Simulation summary

DFT (LDA) predicts that polar orthorhombic (Pca21) HfO2 with Ti on 12.5% of the cation sites ((001) film at 0% biaxial strain, one quasi-random Hf28Ti4O64 cell, uniform polarization reversal with the polar and spacer layers swapping roles) (remark: the same calculation in r2SCAN+rVV10 missed its lab check; real films switch at far lower fields) has an intrinsic coercive field from the path's steepest slope (forward) of 22.5 MV/cm and an intrinsic coercive field from the path's steepest slope (backward) of 22.8 MV/cm.
DFT (r2SCAN) predicts that an O atom (bonded to 3 Ga; 2.70 Å from the defect) at an O vacancy (charge 0; the missing O was bonded to 3 Ga; nearest metals Ga at 1.4 Å, Ga at 1.6 Å, Ga at 2.6 Å, Ga at 3.3 Å and Ga at 3.3 Å) in amorphous Ga-Zn-O with Ga:Zn = 5:1 (remark: such values missed their lab check; a learned potential made the glass; includes a lasting rearrangement of the glass) has a quadrupole coupling C_Q of ¹⁷O of 3.84 MHz and a field-gradient asymmetry η of 0.63.
optB88-vdW on rev-vdW-DF2 geometries predicts that an ordered monolayer of the thiol C11H25NS (R-SH → RS* + H*, R = 11-aminoundecyl, H* on a surface anion) on unmodified GaN (10-10) surface (remark: not checked against measurements; a small difference, which magnifies errors) has a reaction energy per added molecule (on going from 2.43 to 3.04 per nm², negative if favourable) of -4.5 eV and a reaction energy per added molecule (on going from 3.04 to 4.06 per nm², negative if favourable) of -4.3 eV.
DD-RSH-CAM predicts that a Ba atom occupying a Bi lattice site in Aurivillius-phase SrBi<sub>2</sub>Ta<sub>2</sub>O<sub>9</sub> (Cmc2<sub>1</sub>) (remark: this method missed its lab check) has a highest stable charge of 3 e and a lowest stable charge of -1 e.
RPBE at r2SCAN's lattice gives a S atom occupying a Si lattice site in 4H-SiC (4H polytype, charge 0, Cs symmetry, local vibrational mode: the 2nd highest of 4 found about its light atoms, mostly of atoms other than the defect's S, in a phonon gap) (remark: its lab check passed, but had no case like this) a harmonic wavenumber of 696 cm-1.
HSE06 (partly with r2SCAN force constants) + T-matrix and Boltzmann transport predicts that C on Zn's site in zinc-blende ZnSe (F-43m) (neutral, 1e20 defects/cm³) (remark: the same calculation in r2SCAN missed its lab check; from a small supercell, whose images affect the defect strongly) has a lattice thermal conductivity at 200 K of 11.5 W/(m K), a lattice thermal conductivity at 400 K of 6.90 W/(m K) and a lattice thermal conductivity at 600 K of 4.84 W/(m K).
DFT (r2SCAN) predicts that a Lu vacancy defect paired with interstitial O in Al-Lu compound Al<sub>2</sub>Lu (Fd-3m) (remark: not checked against measurements) has a formation energy relative to that of O's most stable site (extreme Al-rich limit, where a native defect costs no energy) of 0.47 eV, a formation energy relative to that of O's most stable site (extreme Lu-rich limit, where a native defect costs no energy) of 2.79 eV and a formation energy relative to that of O's most stable site (chemical potentials midway between their two extremes) of 1.63 eV.
HSE06+D3(BJ)//r2SCAN+rVV10 predicts that a single Os adatom on monolayer WSe2 (remark: the same calculation in r2SCAN+rVV10 missed its lab check on metal adatoms; the adatom is metastable, as it's lower once it enters or rearranges the surface) has an adsorption energy from the free atom (negative if bound) of -2.135 eV.